Computed values

A Cl atom (bonded to Mo) of intact adsorbed MoOCl4 on clean CoSi2(111) with the surface stacking sequence Si/Co/Si (adsorption density 0.91 nm⁻²) was studied in PBEsol ΔSCF on r2SCAN+rVV10 geometries (remark: its lab check passed, but had no case like this; partly dissociated, with a bond stretched by over 18%; at best metastable, as a reacted form is lower; a charge-transfer final state, so the main line may lie higher), where its binding energy of the Cl 2p3/2 photoemission line (zero at the Fermi level, calibrated using one measured line) equals 197.73 eV.
A Cl atom (bonded to Si of the surface) of reacted BCl3 (split into BCl2 (on C and Si) and Cl (on Si)) on bare 4H-SiC(11-20) (coverage 0.93 per nm²) was studied in HSE06 ΔSCF on r2SCAN+rVV10 geometries (remark: its lab check passed, but had no case like this; other products may be lower), where its binding energy Eb of the chlorine 2p3/2 level with respect to the vacuum level of the surface without adsorbates (calibrated to one measured line) equals 204.15 eV.
A Cl atom (in C3H9ClSbSeSi; bonded to Sb) of the adsorbed product of the step O-SbCl2* + Se(SiMe3)2 → O-SbCl(Se(SiMe3))* + SiMe3Cl (earlier: SbCl3 binds at O-H and loses Cl as HCl) on (101) surface of α-cristobalite SiO2 with a single-silanol density of 4.9 nm⁻² (adsorption density 0.61 nm⁻²) was studied in r2SCAN ΔSCF on r2SCAN+rVV10 geometries (remark: its lab check passed, but had no case like this; the product may have lower forms; less sure, as electrons probably drifted into a level that the hole pulls down), where its binding energy Eb of the chlorine 2p3/2 level with respect to the vacuum level of the surface without adsorbates (calibrated to one measured line) equals 204.44 eV.
A Cl atom (in Cl3Ti; bonded to Ti) of the adsorbed product of the step TiCl4 → TiCl3* + Cl* on bare (110)-oriented surface of rutile-structured TiO2 (adsorption density 0.87 nm⁻²) was studied in HSE06 ΔSCF on r2SCAN+rVV10 geometries (remark: its lab check passed, but had no case like this; the product may have lower forms), where its binding energy Eb of the chlorine 2p3/2 level with respect to the vacuum level of the surface without adsorbates (calibrated to one measured line) equals 204.24 eV.
A Cl atom (in Cl2Sb; bonded to Sb; one of 2 alike) of the adsorbed product of the step N-H* + SbCl3 → N-SbCl2* + HCl on β-Si3N4(0001) slab terminated by 6.0 NH2 and 6.0 NH per square nanometer of surface (adsorption density 0.67 nm⁻²) was studied in PBEsol ΔSCF on r2SCAN+rVV10 geometries (remark: its lab check passed, but had no case like this; the product may have lower forms; less sure, as electrons probably drifted into a level that the hole pulls down), where its binding energy Eb of the chlorine 2p3/2 level with respect to the vacuum level of the surface without adsorbates (calibrated to one measured line) equals 203.22 eV.
Within r2SCAN ΔSCF on r2SCAN+rVV10 geometries, a Cl atom (bonded to W) of intact adsorbed WOCl4 on clean TiN(100) slab (adsorption density 0.86 nm⁻²) (remark: its lab check passed, but had no case like this; a charge-transfer final state, so the main line may lie higher) is found to have a binding energy of the Cl 2p3/2 photoemission line (zero at the Fermi level, calibrated using one measured line) of 197.88 eV.
A Cl atom (in Cl4W; bonded to W, and to Al of the surface; one of 2 alike) of the adsorbed product of the step WCl5 → WCl4* + Cl* on adsorbate-free Al(111) (adsorption density 0.91 nm⁻²) was studied in r2SCAN ΔSCF on r2SCAN+rVV10 geometries (remark: its lab check passed, but had no case like this; the product may have lower forms), where its binding energy of the Cl 2p3/2 photoemission line (zero at the Fermi level, calibrated using one measured line) equals 199.04 eV.
A Cl atom (bonded to W, and to Ta of the surface; Cl-W 2.51 Å, Cl-surface Ta 2.46 Å; one of 2 alike) of intact adsorbed WCl5 on adsorbate-free cubic-phase TaN(100) with structural distortion (adsorption density 0.65 nm⁻²) was studied in r2SCAN ΔSCF on r2SCAN+rVV10 geometries (remark: its lab check passed, but had no case like this; the thin slab distorts; the surface is metastable, as it has a lower form; the slab is probably too thin, so it may be 0.4 eV off), where its binding energy of the Cl 2p3/2 photoemission line (zero at the Fermi level, calibrated using one measured line) equals 199.21 eV.
Within HSE06 ΔSCF on HSE06+D3(BJ) geometries, an added Cl atom (bonded to 1 Hf at 2.38 Å; 1.2 Å into the amorphous HfO2 from the interface) at an O dangling bond (backed by one Hf) with Cl in place of the O (charge 0; 1.2 Å into the amorphous HfO2 from the interface) in a stack of amorphous HfO2/monolayer WSe2 stack (remark: atoms' shifts narrowly missed their lab check; one small model of the interface) is found to have a Cl 2p3/2 core binding energy relative to EV of monolayer WSe2, with one-line calibration to experiment of 197.08 eV.
Within PBEsol ΔSCF on r2SCAN+rVV10 geometries, a Cl atom (bonded to Mo; accepting an H bond from O) of intact adsorbed MoO2Cl2 on hydroxylated hexagonal La2O3(0001), with 10.0 OH per nm² (coverage 0.83 per nm²) (remark: its lab check passed, but had no case like this; one of several forms of this termination; the surface is metastable, as it has a lower form; partly dissociated, with a bond stretched by over 18%; a bond of the surface opens; a little less sure, as it converged slowly) is found to have a binding energy Eb of the chlorine 2p3/2 level with respect to the vacuum level of the surface without adsorbates (calibrated to one measured line) of 202.15 eV.
Within PBEsol ΔSCF on r2SCAN+rVV10 geometries, a Cl atom (bonded to 2 Ga of the surface) of reacted SiMe3Cl (split into C3H9Si (on O) and Cl (on Ga)) on bare (010) face of beta-Ga2O3 (adsorption density 0.73 nm⁻²) (remark: its lab check passed, but had no case like this; the surface is metastable, as it has a lower form; other products may be lower) is found to have a binding energy Eb of the chlorine 2p3/2 level with respect to the vacuum level of the surface without adsorbates (calibrated to one measured line) of 205.35 eV.
A Cl atom (bonded to Cu of the surface) of reacted SiCl4 (split into Cl3Si (on Cu and O) and Cl (on Cu)) on bare Cu2O(111) (coverage 0.81 per nm²) was studied in r2SCAN ΔSCF on r2SCAN+rVV10 geometries (remark: its lab check passed, but had no case like this; another termination may be more stable; the surface is metastable, as it has a lower form; includes a rearrangement of the slab; other products may be lower), where its binding energy Eb of the chlorine 2p3/2 level with respect to the vacuum level of the surface without adsorbates (calibrated to one measured line) equals 203.09 eV.
Within HSE06 ΔSCF on r2SCAN+rVV10 geometries, a Cl atom (bonded to Zr; one of 3 alike) of intact adsorbed ZrCl4 on bare Ge(100), with buckled dimers (p(2×2)) (coverage 0.78 per nm²) (remark: its lab check passed, but had no case like this) is found to have a binding energy Eb of the chlorine 2p3/2 level with respect to the vacuum level of the surface without adsorbates (calibrated to one measured line) of 203.21 eV.
Within r2SCAN ΔSCF on r2SCAN+rVV10 geometries, a Cl atom (bonded to Ti, and to Ga of the surface; one of 2 alike) of intact adsorbed TiCl4 on bare GaAs(110) (coverage 0.74 per nm²) (remark: its lab check passed, but had no case like this) is found to have a binding energy Eb of the chlorine 2p3/2 level with respect to the vacuum level of the surface without adsorbates (calibrated to one measured line) of 203.75 eV.
Within PBEsol ΔSCF on r2SCAN+rVV10 geometries, a Cl atom (bonded to Hf; one of 2 alike) of intact adsorbed HfCl4 on Al2O3(0001) (α phase, hydroxylated, terminal OH: 5.1 nm⁻², bridging OH: 5.1 nm⁻²) (adsorption density 0.73 nm⁻²) (remark: its lab check passed, but had no case like this; a bond of the surface opens) is found to have a binding energy Eb of the chlorine 2p3/2 level with respect to the vacuum level of the surface without adsorbates (calibrated to one measured line) of 204.56 eV.
Within r2SCAN ΔSCF on r2SCAN+rVV10 geometries, a Cl atom (in Cl5Si2; bonded to Si; Cl-Si 2.04 Å; one of 2 alike) of the adsorbed product of the step O-H* + Si2Cl6 → O-Si(SiCl3)Cl2* + HCl (SiCl3 = trichlorosilyl) on hydroxyl-covered monoclinic HfO2(001) with a bridging OH density of 7.6 × 10¹⁴ cm⁻² (adsorption density 0.95 nm⁻²) (remark: its lab check passed, but had no case like this; the product may have lower forms) is found to have a binding energy Eb of the chlorine 2p3/2 level with respect to the vacuum level of the surface without adsorbates (calibrated to one measured line) of 204.59 eV.
An added Cl atom (bonded to 2 Ga at 2.26 to 2.48 Å with an angle of 120°; 6.4 Å into the amorphous InGaZnO4 from the interface) at an O vacancy with added Cl (charge +1; 6.4 Å into the amorphous InGaZnO4 from the interface) in a stack of SiO2 on InGaZnO4 (both amorphous, model 2) was studied in r2SCAN ΔSCF on HSE06 geometries (remark: atoms' shifts narrowly missed their lab check; one small model of the interface; includes a wider rearrangement of the stack), where its XPS binding energy of Cl 2p3/2 from the valence-band edge of amorphous InGaZnO4, with single-line calibration to experiment equals 198.17 eV.
Within HSE06 ΔSCF on r2SCAN+rVV10 geometries, a Cl atom (in Cl5Si2; bonded to Si; one of 4 alike) of the adsorbed product of the step O-H* + Si2Cl6 → O-Si(SiCl3)Cl2* + HCl (SiCl3 = trichlorosilyl) on bixbyite (Ia-3) In2O3 with a hydroxylated (111) face carrying bridging OH at an areal density of 3.4 nm⁻² (adsorption density 0.56 nm⁻²) (remark: its lab check passed, but had no case like this; the product may have lower forms) is found to have a binding energy Eb of the chlorine 2p3/2 level with respect to the vacuum level of the surface without adsorbates (calibrated to one measured line) of 204.06 eV.
A Cl atom (in Cl4Nb; bonded to Nb) of reacted NbCl5 (split into Cl4Nb (on Ir and O) and Cl (on Ir)) on Ir(111) slab with a p(2×2) array of O adatoms in threefold fcc positions (¼ monolayer) (adsorption density 0.98 nm⁻²) was studied in RPBE ΔSCF on r2SCAN+rVV10 geometries (remark: its lab check passed, but had no case like this; other products may be lower), where its binding energy of the Cl 2p3/2 photoemission line (zero at the Fermi level, calibrated using one measured line) equals 197.63 eV.
A Cl atom (in C10H10ClHf; bonded to Hf; accepting an H bond from O) of reacted HfCp2Cl2 (split into C10H10ClHf (on O) and Cl (on Zr)) on hydroxyl-covered monoclinic ZrO2(-111) with a bridging OH density of 4.5 × 10¹⁴ cm⁻² (adsorption density 0.75 nm⁻²) was studied in r2SCAN ΔSCF on r2SCAN+rVV10 geometries (remark: its lab check passed, but had no case like this; other products may be lower), where its binding energy Eb of the chlorine 2p3/2 level with respect to the vacuum level of the surface without adsorbates (calibrated to one measured line) equals 203.72 eV.
Within r2SCAN ΔSCF on r2SCAN+rVV10 geometries, a Cl atom (bonded to Si) of intact adsorbed SiCl4 on AlN(0001) with 75% F coverage relative to the top-layer Al sites (adsorption density 1.00 nm⁻²) (remark: its lab check passed, but had no case like this; the slab has an unscreened polarization field; the slab's own field lowers the top's lines by roughly 0.55 eV against the substrate's; at best metastable, as a reacted form is lower; a bond of the surface opens) is found to have a binding energy Eb of the chlorine 2p3/2 level with respect to the vacuum level of the surface without adsorbates (calibrated to one measured line) of 206.97 eV.
Within PBEsol ΔSCF on r2SCAN+rVV10 geometries, a Cl atom (in BCl2; bonded to B, and to Cu of the surface) of the adsorbed product of the step BCl3 → BCl2* + Cl* on bare Cu(111) (coverage 1.14 per nm²) (remark: its lab check passed, but had no case like this; the product may have lower forms) is found to have a binding energy of the Cl 2p3/2 photoemission line (zero at the Fermi level, calibrated using one measured line) of 199.10 eV.
Within RPBE ΔSCF on r2SCAN+rVV10 geometries, a Cl atom (in Cl2Sn; bonded to Sn, and to Ti of the surface; one of 2 alike) of reacted SnCl4 (split into Cl2Sn (on Si and Ti) and 2 × Cl (on Ti)) on bare C54-TiSi2(001) (coverage 0.64 per nm²) (remark: its lab check passed, but had no case like this; the thin slab distorts; the surface is metastable, as it has a lower form; other products may be lower) is found to have a binding energy of the Cl 2p3/2 photoemission line (zero at the Fermi level, calibrated using one measured line) of 198.46 eV.
Within r2SCAN ΔSCF on r2SCAN+rVV10 geometries, a Cl atom (bonded to Si, and to Rh of the surface; one of 2 alike) of intact adsorbed SiMeCl3 on bare Rh(111) (coverage 1.01 per nm²) (remark: its lab check passed, but had no case like this; at best metastable, as a reacted form is lower) is found to have a binding energy of the Cl 2p3/2 photoemission line (zero at the Fermi level, calibrated using one measured line) of 200.24 eV.
A Cl atom (in Cl3Si; bonded to Si, and to Pd of the surface) of reacted Si2Cl6 (split into Cl3Si (on Pd), 2 × Cl (on Pd) and ClSi (on Pd)) on adsorbate-free Pd(111) (adsorption density 0.95 nm⁻²) was studied in r2SCAN ΔSCF on r2SCAN+rVV10 geometries (remark: its lab check passed, but had no case like this; other products may be lower), where its binding energy of the Cl 2p3/2 photoemission line (zero at the Fermi level, calibrated using one measured line) equals 198.19 eV.
A Cl atom (bonded to Si; accepting an H bond from O) of intact adsorbed SiH2Cl2 on hydroxylated wurtzite ZnO(0001), with 5.6 bridging OH per nm² (coverage 0.92 per nm²) was studied in r2SCAN ΔSCF on r2SCAN+rVV10 geometries (remark: its lab check passed, but had no case like this; the slab has an unscreened polarization field; the slab's own field lowers the top's lines by roughly 0.2 eV against the substrate's; at best metastable, as a reacted form is lower; a bond of the surface opens), where its binding energy Eb of the chlorine 2p3/2 level with respect to the vacuum level of the surface without adsorbates (calibrated to one measured line) equals 201.50 eV.
A Cl atom (bonded to Ta, and to Ga of the surface; one of 4 alike) of intact adsorbed TaCl5 on clean GaN(10-10) slab (adsorption density 1.01 nm⁻²) was studied in r2SCAN ΔSCF on r2SCAN+rVV10 geometries (remark: its lab check passed, but had no case like this; partly dissociated, with a bond stretched by over 18%), where its binding energy Eb of the chlorine 2p3/2 level with respect to the vacuum level of the surface without adsorbates (calibrated to one measured line) equals 204.06 eV.
Within PBEsol ΔSCF on r2SCAN+rVV10 geometries, a Cl atom (bonded to Ga of the surface) of reacted Si2Cl6 (split into Cl5Si2 (on As) and Cl (on Ga)) on clean In0.5Ga0.5As(110) slab (adsorption density 0.69 nm⁻²) (remark: its lab check passed, but had no case like this; the alloy is an ordered stand-in; other products may be lower) is found to have a binding energy Eb of the chlorine 2p3/2 level with respect to the vacuum level of the surface without adsorbates (calibrated to one measured line) of 202.82 eV.
Within r2SCAN ΔSCF on HSE06 geometries, an added Cl atom (bonded to 1 Ga at 2.19 Å and 1 Al at 2.58 Å with an angle of 138°; 0.9 Å into the amorphous Al2SiO5 from the interface at the Ga face (0001) of GaN) at a Ga dangling bond (backed by three N) with added Cl (charge 0; 0.1 Å into the GaN from the interface at the Ga face (0001) of GaN) in a stack of GaN(0001) with an overlayer of Al2SiO5 (remark: atoms' shifts narrowly missed their lab check; one small model of the interface; includes a wider rearrangement of the stack) is found to have a Cl 2p3/2 BE referenced to the GaN VBM (calibrated to a single experimental peak) of 197.15 eV.
A Cl atom (bonded to Hf) of intact adsorbed HfCl4 on adsorbate-free Pt(111) (adsorption density 0.94 nm⁻²) was studied in r2SCAN ΔSCF on r2SCAN+rVV10 geometries (remark: its lab check passed, but had no case like this; a charge-transfer final state, so the main line may lie higher), where its binding energy of the Cl 2p3/2 photoemission line (zero at the Fermi level, calibrated using one measured line) equals 198.04 eV.
A Cl atom (in BCl2; bonded to B; one of 2 alike) of reacted BCl3 (split into BCl2 (on C) and Cl (on C)) on bare diamond(100), with symmetric dimers (2×1) (coverage 0.99 per nm²) was studied in PBEsol ΔSCF on r2SCAN+rVV10 geometries (remark: its lab check passed, but had no case like this; other products may be lower), where its binding energy Eb of the chlorine 2p3/2 level with respect to the vacuum level of the surface without adsorbates (calibrated to one measured line) equals 205.54 eV.
A Cl atom (bonded to Ta) of intact adsorbed TaCl5 on adsorbate-free Co(0001) (adsorption density 1.19 nm⁻²) was studied in RPBE ΔSCF on r2SCAN+rVV10 geometries (remark: its lab check passed, but had no case like this; a charge-transfer final state, so the main line may lie higher), where its binding energy of the Cl 2p3/2 photoemission line (zero at the Fermi level, calibrated using one measured line) equals 197.81 eV.